hybrid DFT (HSE06) predicts that SrAg2GeS4 [#23] has a calculated minimum direct band gap of 1.66 eV.